[r2SCAN+rVV10] BaAgAuGeS₄ in #5: Ag 4d orbital occupancy per atom = 9.8, VBM-referenced center of mass of the occupied Ag 4d partial DOS = -4.24 eV, Ba 5p orbital occupancy per atom = 6.0, VBM-referenced center of mass of the occupied Ba 5p partial DOS = -13.55 eV, Au 5d orbital occupancy per atom = 9.6, VBM-referenced center of mass of the occupied Au 5d partial DOS = -4.03 eV
[r²SCAN] ScIrGe₂ (scandium iridium germanide) in #71: Ge 4p orbital occupancy per atom = 2.9, Ge 4p-band center vs. EF (occupied states) = -3.81 eV
[r2SCAN+rVV10] C₁₂H₂₂N₂O₃S in #7: C 2p orbital occupancy per atom = 3.0, VBM-referenced center of mass of the occupied C 2p partial DOS = -5.14 eV, H 1s orbital occupancy per atom = 0.6, VBM-referenced center of mass of the occupied H 1s partial DOS = -5.72 eV, O 2p orbital occupancy per atom = 4.9, VBM-referenced center of mass of the occupied O 2p partial DOS = -3.73 eV
[r2SCAN+rVV10] Cs₂BaPb₂Se₄ (cesium barium lead selenide) in #12: Pb 6p orbital occupancy per atom = 1.9, Se 4p orbital occupancy per atom = 4.9, VBM-referenced center of mass of the occupied Se 4p partial DOS = -1.46 eV
[r²SCAN] La2PtCu3Sn4 in P-4m2: La 5d orbital occupancy per atom = 2.2, La 5d-band center vs. EF (occupied states) = -2.33 eV, La 4f orbital occupancy per atom = 0.2, La 4f-band center vs. EF (occupied states) = -1.68 eV, Pt 5d orbital occupancy per atom = 9.1, Pt 5d-band center vs. EF (occupied states) = -3.39 eV
[r²SCAN] Zn₄InAs₃ (zinc indium arsenide) in #166: Zn 3d orbital occupancy per atom = 10, Zn 3d-band center vs. EF (occupied states) = -7.80 eV, In 5s orbital occupancy per atom = 1.8, In 5s-band center vs. EF (occupied states) = -3.83 eV, In 5p orbital occupancy per atom = 1.1, As 4s orbital occupancy per atom = 1.8
[r²SCAN] La₁₁Co₄Ge₆ (lanthanum cobalt germanide) in #12: Ge 4s orbital occupancy per atom = 1.4, Ge 4s-band center vs. EF (occupied states) = -7.81 eV, Ge 4p orbital occupancy per atom = 3.1, Ge 4p-band center vs. EF (occupied states) = -1.60 eV
[r²SCAN] intermetallic SmRhBi in #62: Sm 5d orbital occupancy per atom = 2.1, Sm 5d-band center vs. EF (occupied states) = -2.29 eV, Rh 4d orbital occupancy per atom = 8.5, Rh 4d-band center vs. EF (occupied states) = -2.12 eV, Bi 6s orbital occupancy per atom = 1.6, Bi 6s-band center vs. EF (occupied states) = -11.46 eV
[r²SCAN] YbIn2 in P63/mmc: In 5p orbital occupancy per atom = 2.1, In 5p-band center vs. EF (occupied states) = -2.86 eV
[r2SCAN+rVV10] AsOF in #33: F 2p orbital occupancy per atom = 5.5, VBM-referenced center of mass of the occupied F 2p partial DOS = -4.09 eV
[r2SCAN+rVV10] C₂H₂Cl₂N₂PbS₂ in #19: Cl 3p orbital occupancy per atom = 5.5, VBM-referenced center of mass of the occupied Cl 3p partial DOS = -1.96 eV
[r2SCAN+U] Bi₂MgMnO₆ (bismuth magnesium manganese oxide) in #146: O 2p orbital occupancy per atom = 5.1, VBM-referenced center of mass of the occupied O 2p partial DOS = -2.70 eV
[r²SCAN] intermetallic Hf₂Rh₅Au in #55: Hf 5d orbital occupancy per atom = 2.9, Hf 5d-band center vs. EF (occupied states) = -2.98 eV, Rh 4d orbital occupancy per atom = 8.3, Rh 4d-band center vs. EF (occupied states) = -2.57 eV, Au 5d orbital occupancy per atom = 9.5, Au 5d-band center vs. EF (occupied states) = -5.31 eV
[r²SCAN] Sr3Ir2Zn4 in C2/m: Ir 5d orbital occupancy per atom = 8.8, Ir 5d-band center vs. EF (occupied states) = -1.94 eV, Zn 3d orbital occupancy per atom = 10, Zn 3d-band center vs. EF (occupied states) = -7.31 eV
[r2SCAN+rVV10] Ce2SiCl2 in R-3m: Cl 3p orbital occupancy per atom = 5.4, VBM-referenced center of mass of the occupied Cl 3p partial DOS = -5.04 eV
[r2SCAN+U] CaZnMn₃Si₅O₁₅ in #2: Zn 3d orbital occupancy per atom = 9.9, VBM-referenced center of mass of the occupied Zn 3d partial DOS = -5.28 eV, Mn 3d orbital occupancy per atom = 5.2, VBM-referenced center of mass of the occupied Mn 3d partial DOS = -2.27 eV, Si 3p orbital occupancy per atom = 0.9, VBM-referenced center of mass of the occupied Si 3p partial DOS = -5.88 eV
[r2SCAN+rVV10] HgIn2I8 in C2/m: Hg 5d orbital occupancy per atom = 10, VBM-referenced center of mass of the occupied Hg 5d partial DOS = -6.16 eV, In 5s orbital occupancy per atom = 1.1, VBM-referenced center of mass of the occupied In 5s partial DOS = -5.89 eV, In 5p orbital occupancy per atom = 1.6, I 5p orbital occupancy per atom = 5.3
[r²SCAN] Sc2Ni2Zn3 in C2/m: Sc 3d orbital occupancy per atom = 2.1, Sc 3d-band center vs. EF (occupied states) = -1.91 eV, Ni 3d orbital occupancy per atom = 9.0, Ni 3d-band center vs. EF (occupied states) = -1.87 eV, Zn 3d orbital occupancy per atom = 9.9, Zn 3d-band center vs. EF (occupied states) = -7.48 eV
[r²SCAN] Hf₂RhGe₂ (hafnium rhodium germanide) in #12: Ge 4p orbital occupancy per atom = 3.0, Ge 4p-band center vs. EF (occupied states) = -3.93 eV
[r²SCAN] CePd₂Ge (cerium palladium germanide) in #62: Ge 4s orbital occupancy per atom = 1.4, Ge 4s-band center vs. EF (occupied states) = -9.16 eV, Ge 4p orbital occupancy per atom = 2.9, Ge 4p-band center vs. EF (occupied states) = -3.21 eV
[r2SCAN+U] MnInF₅ (manganese indium fluoride) in #71: Mn 3d orbital occupancy per atom = 5.1, VBM-referenced center of mass of the occupied Mn 3d partial DOS = -2.05 eV, In 5s orbital occupancy per atom = 0.4, VBM-referenced center of mass of the occupied In 5s partial DOS = -6.77 eV, In 5p orbital occupancy per atom = 0.5, VBM-referenced center of mass of the occupied In 5p partial DOS = -4.84 eV
[r²SCAN] MgMnPtO₆ (magnesium manganese platinum oxide) in #163: Mn 3d orbital occupancy per atom = 4.8, Mn 3d-band center vs. EF (occupied states) = -3.89 eV, Pt 5d orbital occupancy per atom = 7.3, Pt 5d-band center vs. EF (occupied states) = -4.83 eV, O 2p orbital occupancy per atom = 4.9, O 2p-band center vs. EF (occupied states) = -3.49 eV
[r²SCAN] SrRh2IrGa4 in R-3m: Rh 4d orbital occupancy per atom = 8.4, Rh 4d-band center vs. EF (occupied states) = -2.63 eV, Ir 5d orbital occupancy per atom = 8.1, Ir 5d-band center vs. EF (occupied states) = -3.27 eV, Ga 4s orbital occupancy per atom = 1.1, Ga 4s-band center vs. EF (occupied states) = -6.99 eV
[r²SCAN] K₃AgF₇ (potassium silver fluoride) in #8: K 3p orbital occupancy per atom = 6.0, VBM-referenced center of mass of the occupied K 3p partial DOS = -10.36 eV, Ag 4d orbital occupancy per atom = 8.6, VBM-referenced center of mass of the occupied Ag 4d partial DOS = -4.97 eV, F 2p orbital occupancy per atom = 5.6, VBM-referenced center of mass of the occupied F 2p partial DOS = -2.20 eV
[r²SCAN] LaNiRhSbP in #129: Rh 4d orbital occupancy per atom = 8.4, Rh 4d-band center vs. EF (occupied states) = -2.88 eV, Sb 5s orbital occupancy per atom = 1.5, Sb 5s-band center vs. EF (occupied states) = -10.50 eV, Sb 5p orbital occupancy per atom = 3.3, Sb 5p-band center vs. EF (occupied states) = -4.04 eV
[r²SCAN] YPtAl3 in Pnma: Y 4d orbital occupancy per atom = 2.2, Y 4d-band center vs. EF (occupied states) = -2.03 eV, Pt 5d orbital occupancy per atom = 9.0, Pt 5d-band center vs. EF (occupied states) = -4.66 eV, Al 3p orbital occupancy per atom = 2.2, Al 3p-band center vs. EF (occupied states) = -3.43 eV
[r²SCAN] Ge₃Si₂O(PO₄)₆ in #163: P 3p orbital occupancy per atom = 1.1, VBM-referenced center of mass of the occupied P 3p partial DOS = -5.63 eV, O 2p orbital occupancy per atom = 5.1, VBM-referenced center of mass of the occupied O 2p partial DOS = -3.19 eV
[r²SCAN] dipalladium silicide (Pd₂Si) in #62: Pd 4d orbital occupancy per atom = 9.3, Pd 4d-band center vs. EF (occupied states) = -3.97 eV, Si 3p orbital occupancy per atom = 2.7, Si 3p-band center vs. EF (occupied states) = -4.69 eV
[r²SCAN] La₄Ir₂S (lanthanum iridium sulfide) in #12: La 5d orbital occupancy per atom = 2.0, La 5d-band center vs. EF (occupied states) = -2.50 eV, La 4f orbital occupancy per atom = 0.2, La 4f-band center vs. EF (occupied states) = -2.39 eV, Ir 5d orbital occupancy per atom = 8.0, Ir 5d-band center vs. EF (occupied states) = -2.64 eV
[r2SCAN+rVV10] Na₄USe₅ (sodium uranium selenide) in #87: U 6d orbital occupancy per atom = 2.9, U 5f orbital occupancy per atom = 2.8, VBM-referenced center of mass of the occupied U 5f partial DOS = -1.05 eV, Se 4p orbital occupancy per atom = 4.7, VBM-referenced center of mass of the occupied Se 4p partial DOS = -1.53 eV
[r2SCAN+U] MgCo₂V₂O₈ (magnesium cobalt vanadium oxide) in #6: Co 3d orbital occupancy per atom = 7.1, VBM-referenced center of mass of the occupied Co 3d partial DOS = -2.53 eV, V 3d orbital occupancy per atom = 2.9, VBM-referenced center of mass of the occupied V 3d partial DOS = -3.87 eV, O 2p orbital occupancy per atom = 5.0, VBM-referenced center of mass of the occupied O 2p partial DOS = -3.14 eV
[r2SCAN+U] Cr₂ZrSbO₈ in #65: Sb 5p orbital occupancy per atom = 1.0, Sb 5p-band center vs. EF (occupied states) = -5.72 eV, O 2p orbital occupancy per atom = 5.0, O 2p-band center vs. EF (occupied states) = -3.37 eV